Computed values

PBEsol on HSE06 geometries run on h-boron nitride (P6_3/mmc), Al_B-Al_B associate, at the measured lattice, charge +1, spin 1/2, about C2 symmetry, nucleus: B with 3 N at 1.41 to 1.43 Å, 1.41 Å from the atom with the most spin finished: isotropic ¹¹B hyperfine coupling a = -15.2 MHz, axial ¹¹B hyperfine coupling b (A∥ = a + 2b) = 2.49 MHz, quadrupole coupling eQVzz/h of ¹¹B = 3.62 MHz, net spin on the atom (in its Voronoi cell) = 0.004 electrons
r2SCAN molecular dynamics run on hydroxylated α-Al2O3(0001), with 15.3 bridging OH per nm², then modified (OH replaced by Cl: 0.7 per nm²), recoil ejection of Cl from the surface, kick along the outward normal to the Cl atom, which has 1 Cl-Al bond to the surface and is outermost, 1.37 nm² cell at 0 K (remark: not checked against measurements; it probably comes clear as an ion, and the cost of making it neutral is counted) finished: threshold recoil energy = 6.25 eV, ratio of the threshold recoil energy to the frozen-atom removal energy = 1.18
B3LYP-D4/C-PCM run on Zr-O bond breaking by HF(aq) in ZrO2 modeled as a Zr(OH)3-OZr(OH)3 cluster, explicit solvation by 6 further H2O, 1 mol dm⁻³ etchant, mechanism in which the metal first coordinates the new ligand (remark: this method missed its lab check; the vibrations don't confirm a saddle; the metal has fewer neighbors than in many solids, so may react far more easily than its film; the metal may hold too few waters; ωB97M-V's barriers on metals are below measured ones; forms with a further bridge, which can be much lower, were left out) finished: Gibbs energy rise at 25 °C (between the two points that set ωB97M-V's barrier) = 45.5 kJ/mol
r2SCAN+rVV10//rev-vdW-DF2 run on the reaction Ni(iPr-amd)2* → Ni(CH3CH(CH3)NC(CH3)NC(CH3)CH3)(iPr-amd)* + H* on Al/Ni-terminated NiAl(110) precovered with 8.5 H per nm², 1.64 nm² cell, iPr-amd: N,N'-diisopropylacetamidinate (remark: the same calculation in rev-vdW-DF2 missed its lab check on clean surfaces' barriers; the barrier may be far too high, as the path may not begin at the reactant's lowest pose; the surface itself rearranges; the clean surface was searched harder than the layer) finished: energy of the transition state less that on the clean surface, both relative to the gas = 0.54 eV
harmonic transition-state theory on RPBE//rev-vdW-DF2 run on cleavage of CH3CH* into CH3C* + H* on a D0₂₃ ZrAl3(110) slab terminated by Al finished: log10 of the forward rate constant in s⁻¹ (200 °C) = 0.3, log10 of the forward rate constant in s⁻¹ (300 °C) = 2.6, log10 of the forward rate constant in s⁻¹ (400 °C) = 4.2, log10 of the backward rate constant in s⁻¹ (300 °C, per site at unit coverages) = 7.5
DD-PBE0 run on O interstitial in an amorphous Ga-Zn mixed oxide (Ga:Zn = 5:1 by moles of metal), site hosting a peroxo group at defect charge 0, one O having Ga and Zn neighbors at 2.00 and 2.32 Å respectively, its partner two Ga at 1.89 and 1.93 Å (remark: a learned potential made the glass; not checked against measurements, and a related check on crystals missed; a single hole may be bound too weakly; one site in one model) finished: transition level below conduction band (0/-1) = 2.21 eV, transition level below conduction band (-1/-2) = 2.62 eV, transition level above valence band (0/-1) = 2.42 eV, transition level above valence band (-1/-2) = 2.01 eV
DD-r2SCAN run on gallium mononitride (GaN), Li_Ga-O_N associate, total magnetic moment 2 μB for q = +1 and 1 μB for q = 0 finished: transition level above valence band (+1/0) = 0.45 eV, transition level below conduction band (+1/0) = 3.24 eV
ωB97X-D3(BJ) run on transition state of the gas-phase oxidative addition Ir(hfac)(CO)2 + CH3CH2I → Ir(C2H5)(hfac)I(CO)2, singlet path; hfac: hexafluoroacetylacetonate finished: C-I distance (breaking bond) = 2.55 Å, C-I Mayer bond order (breaking bond) = 0.61, Ir-C distance (forming bond) = 2.62 Å, Ir-C Mayer bond order (forming bond) = 0.34, Ir-I distance (forming bond) = 2.60 Å, Ir-I Mayer bond order (forming bond) = 0.65
LAK + Landauer transport run on Cu substituting for Co at the Σ3 (112)[1-10] symmetric tilt grain boundary in fluorite CoSi2, 2.89 solute atoms per nm² (remark: the same calculation in r2SCAN missed its lab check on pure metals' clean boundaries; the solute changed the boundary's structure; may not be converged) finished: specific resistance added to the clean boundary's = -0.46 fΩ m², specific resistance = 1.35 fΩ m², mean electron reflection probability = 52.1 %, Landauer conductance per area = 0.3866 ×10¹⁵ S/m²
r2SCAN+rVV10 run on SnO2 (amorphous), reaction Sn-O + H2O → Sn-OH + H-O of one molecule with one Sn-O bond, single 2.05 Å bond picked for low TS energy, attacked Sn 5-fold coordinated by O, leaving O 3-fold coordinated by Sn with its other bonds at 106° and 126° to this one (remark: not checked against measurements; a learned potential made the glass; other bonds change too; the search is unsure in glasses with a metal) finished: energy of the molecule beside the bond before it reacts (relative to the free gas and the empty glass) = -0.81 eV
HSE06 ΔSCF on r2SCAN+rVV10 geometries run on H-terminated Si0.5Ge0.5(100)-(2×1) (one H per dimer atom), N atom (in C9H17N2Zr; bonded to 2 C and Zr; one of 2 alike) of the adsorbed product of the step Si-H* + ZrCp(NMe2)3 → Si-Zr(C5H5)(NMe2)2* + HNMe2, θ = 0.82 nm⁻² (remark: not checked against measurements; one random arrangement of the alloy; the product may have lower forms) finished: core-level N 1s binding-energy shift (relative to N bonded to 2 C and Zr in gaseous ZrCp(NMe2)3, a mean over 3 such atoms) = -0.16 eV
PBEsol on r2SCAN geometries run on gold dialuminide (AuAl2) (Fm-3m), Ni diffusion via vacancies, on the Al sublattice, in a pair with one Al vacancy (remark: the same calculation in r2SCAN missed its lab check; an upper bound) finished: activation energy of diffusion at a fixed vacancy concentration = 0.65 eV
r2SCAN+rVV10 run on 14.9 HF nm⁻² on initially bare 4H-SiC(11-20), cell area 1.07 nm² (remark: a rebuilt layer, which a real surface needn't reach) finished: mean Bader charge before the modification (surface Si bonded to 1 F of the added atoms) = 2.79 e, mean Bader charge after the modification (surface Si bonded to 1 F of the added atoms) = 3.05 e, mean length of the intact back bonds to C before the modification (surface Si bonded to 1 F of the added atoms) = 1.827 Å, mean length of the intact back bonds to C after the modification (surface Si bonded to 1 F of the added atoms) = 1.858 Å
DFT (r2SCAN) run on hafnium zirconate (HfZrO4) (P-1), In_Hf defect, atomically ordered alloy (remark: this charge state isn't settled) finished: Bader charge of the In atom (defect charge +3) = 2.04 e
RPBE ΔSCF on r2SCAN+rVV10 geometries run on clean Cu(111) surface, Sn atom (in C6H18N3Sn; bonded to 3 N, and to 3 Cu of the surface) of reacted Sn(NMe2)4 (split into C6H18N3Sn (on Cu) and C2H6N (on Cu)), θ = 0.67 nm⁻² (remark: not checked against measurements; other products may be lower) finished: core-level Sn 3d5/2 binding-energy shift (relative to Sn bonded to 4 N in gaseous Sn(NMe2)4, after adding the adsorbate-free surface's work function) = -1.33 eV
r2SCAN on r2SCAN+rVV10 geometries run on Ta2O5 (amorphous), one triplet O2 molecule, at the migration bottleneck of one glass model, centred 2.19 Å from the nearest atom before gas insertion, tightest contact 2.29 Å from guest O to host O (remark: not checked against measurements; a learned potential made the glass; bonds of the glass change; the search can miss sites where the gas takes an electron or reacts; the gas only turns or shifts at the saddle; the top is approximate, as no saddle converged) finished: barrier to permeation (highest point of the easiest path through the glass, relative to the free gas) = 2.36 eV, barrier to diffusion (highest point of the easiest path through the glass, relative to the lowest site) = 2.04 eV
DFT (r2SCAN) run on aluminium antimonide (AlSb) (F-43m), Sb_Al substitutional defect at a 90° Shockley partial with Al core, Burgers vector 1/6⟨112⟩, line along ⟨110⟩, glide plane (111), core structure: glide set, with the double-period reconstruction, one defect per 17.5 Å of line (remark: not checked against measurements; includes the potential of a charged line, which depends on the cell) finished: transition level above the bulk valence band (+2/+1, at the core) = 0.64 eV
r2SCAN+rVV10 run on isolated Fe adatom on W(110) with a 0.5 ML (2×1) overlayer of O occupying threefold hollow sites, surface reaction allowed (remark: this method missed its lab check; it reacts with the surface, and a lower structure may well be missing) finished: binding energy against the free atom (positive if bound) = 3.53 eV
r2SCAN+rVV10 run on initially bare WO3(001) (monoclinic phase) + 3.7 HCl/nm² adsorbed, cell area 1.08 nm² (remark: from a provisional projection) finished: mean ICOHP of the intact back bonds to O before the modification (surface W bonded to 1 Cl of the added atoms) = -7.78 eV, mean ICOHP of the intact back bonds to O after the modification (surface W bonded to 1 Cl of the added atoms) = -7.23 eV
r2SCAN+rVV10 run on ZnO in the flat-layer P6_3/mmc-type hexagonal structure (planarity imposed), with Li on 16.7% and In on 16.7% of cation sites, fully relaxed Zn32Li8In8O48 supercell, one special quasi-random structure finished: effective coordination number of O = 4.4, mean bond length of O = 2.043 Å
ωB97M-V//ωB97X-D3(BJ) run on gas-phase dissociative electron attachment e⁻ + ScCp2H → ScCpH⁻ + Cp (remark: not checked against measurements; a ground state's spin is unsure; spin-contaminated) finished: thermochemical threshold energy at 0 K = 4.11 eV
LAK ΔSCF on r2SCAN geometries run on amorphous In-Ga-Zn oxide (In:Ga:Zn = 2:3:1), O atom (neighbours Zn at 1.93 Å (which has 4 O), In at 2.08 Å (4 O), In at 2.10 Å (5 O); 2.38 Å from the defect) at an O vacancy holding two H (charge 0; as two H on metals; the missing O was bonded to 2 In and 1 Ga; nearest metals Ga at 1.8 Å, In at 2.1 Å, In at 2.5 Å, Ga at 3.0 Å and Zn at 3.0 Å) (remark: not checked against measurements; a learned potential made the glass) finished: core-level O 1s binding-energy shift (relative to its element's mean in the defect-free film) = 0.02 eV
rev-vdW-DF2 run on cleavage of one Mo–N(CH3)2 bond in adsorbed Mo((CH3)3CN)2(N(CH3)2)2 to give Mo((CH3)3CN)2(N(CH3)2)* + N(CH3)2* on the Mo(110) slab precovered by 9.1 CO species per nm², A = 1.75 nm² (remark: this method missed its lab check on clean surfaces' barriers; any barrier to entering the layer is left out) finished: energy of the transition state relative to the gas-phase reactant = -1.21 eV
r2SCAN+rVV10 run on α-quartz SiO2(0001) with 9.7 geminal silanols per nm², band of the O-H stretch of hydrogen-bonded OH bonded to Si (3 modes per cell) at the reacting site after the step O-H* + HfCl4 → O-HfCl3* + HCl, simulation cell of 1.4 nm² (remark: such values missed their lab check in r2SCAN+rVV10; the product may have lower forms) finished: harmonic wavenumber (intensity-weighted mean) = 3348 cm-1, harmonic wavenumber with D in place of H = 2445 cm-1
DFT (r2SCAN) run on cadmium(II) selenide (CdSe) (P6_3mc), wurtzite, (0001)[2-1-10] shear, all other stress components relaxed finished: strain normal to the plane (at 1.4% shear strain) = 0.0 %, strain normal to the plane (at 3.5% shear strain) = 0.0 %, strain normal to the plane (at 7% shear strain) = 0.0 %, strain normal to the plane (at 10.5% shear strain) = 0.0 %, strain normal to the plane (at 14% shear strain) = 0.0 %, strain normal to the plane (at 17.5% shear strain) = -0.1 %
DFT (r2SCAN) run on hexagonal lanthanum sesquioxide (P-3m1), Ge_La-O_i associate, charge -1, C1 but nearly Cs symmetry, atom: the defect's O, with 1 Ge, 3 La and 7 O as neighbours (remark: the structure may be metastable in r2SCAN; the structure changed as it relaxed) finished: on-site force constant (stiffest axis, with all other atoms held) = 30.5 eV/Å², on-site force constant (middle axis, with all other atoms held) = 8.16 eV/Å², on-site force constant (softest axis, with all other atoms held) = 6.47 eV/Å²
PBE0-D3(BJ) on a saddle from the learned potential OrbMol-v2 run on formation of Ni(NH2)2(CO)3 from Ni(CO)3 and N2H4 by gas-phase oxidative addition (remark: not checked against measurements; DFT didn't confirm this saddle) finished: transition-state electronic energy relative to the separated reactants (triplet path) = 246.3 kJ/mol
r2SCAN on r2SCAN+rVV10 geometries run on clean Ta(110) surface, reacted SiF4 (split into F3Si (on Ta) and F (on Ta)), θ = 0.81 nm⁻² (remark: other products may be lower) finished: work function with the adsorbate = 5.02 eV
DFT (r2SCAN) run on cubic boron monoarsenide, migration of the Zn interstitial, path: the lowest for long-range travel, charge +2 (remark: not checked against measurements) finished: migration barrier at a hydrostatic volume change of -1.5% = 1.475 eV, migration barrier at a hydrostatic volume change of +1.5% = 1.401 eV, migration barrier at -2% biaxial strain in the (001) plane in the most favourable orientation = 1.508 eV, migration barrier at +2% biaxial strain in the (001) plane in the most favourable orientation = 1.356 eV, migration barrier at -1% strain under uniaxial stress along [110] in the most favourable orientation = 1.426 eV, migration barrier at +1% strain under uniaxial stress along [110] in the most favourable orientation = 1.391 eV
DD-r2SCAN run on indium monophosphide (InP), Ta_In defect, total magnetic moment 1 μB for q = +1 and 2 μB for q = 0 (remark: such values missed their lab check) finished: vertical emission energy if radiative (electron capture at charge +1) = 0.43 eV, vertical photoionization energy (electron release from charge 0) = 0.69 eV, vertical emission energy if radiative (hole capture at charge 0) = 0.79 eV, vertical photoionization energy (hole release from charge +1) = 1.05 eV
RPBE//rev-vdW-DF2 run on the reaction CH2C(O)CHCC* → CHC(O)CHCC* + H* on Al/Ru-terminated RuAl(110) (remark: not checked against measurements) finished: reaction energy (each species adsorbed separately) = 0.20 eV
ωB97M-V/SMD//B3LYP-D4 run on cleavage of the Si–Ge bond by aqueous HF2⁻ in the Si(GeH3)(SiH3)(OH)-GeH3 cluster model of SiGe, 3 added explicit waters, c(etchant) = 1 mol/L, along the associative path (remark: this method missed its lab check) finished: Gibbs energy of the reactant complex relative to the separated reactants (25 °C) = 17.8 kJ/mol, Gibbs energy of the first transition state relative to the separated reactants (Si-F forms and 2 H transfers, 25 °C) = 56.5 kJ/mol, Gibbs energy of the first intermediate relative to the separated reactants (adduct, 25 °C) = 35.8 kJ/mol, Gibbs energy of the second intermediate relative to the separated reactants (with the bond broken and a new group on the center, 25 °C) = 42.2 kJ/mol, Gibbs energy of the product complex relative to the separated reactants (25 °C) = -80.8 kJ/mol